crystal, space group, system, theory, V/N [Å3/atom]
B3PAsSb, P3m1, -, PBE+D3, 14.5
ordered Sn0.75Si0.25, P3m1, -, PET-OMat-S (machine-learned potential), 32.3
In2CS, R-3m, -, PET-MAD-S 1.6 (machine-learned potential), 16.8
HfTa4C5 (tetratantalum hafnium pentacarbide), C2/m, -1.6% uniaxial strain along [010], PET-MAD-S 1.6 (machine-learned potential), 11.3